Computed values

Calculations on a free-standing 2D crystal of gallium chloride (GaCl3) (with the lattice vectors of ScCl3) with revPBE yield an ionization energy of 8.1 eV. Calculations on Si2ZrO6 in Immm with mBJ (remark: doubtful) yield an electron band mass of 0.90 m₀. With PBEsol, we obtain for GaAlPSb in P3m1 (with the lattice vectors of GaAlAsSb) a compression modulus of 48 GPa. Calculations on VGeSi in I4mm with SevenNet-0 (machine-learned potential) yield a G_VRH of 62.54 GPa, an E_Hill of 167.1 GPa, a stiffness matrix element C11 of 225.2 GPa, a stiffness matrix element C12 of 146.1 GPa, a stiffness matrix element C13 of 123.0 GPa and a stiffness matrix element C33 of 300.6 GPa.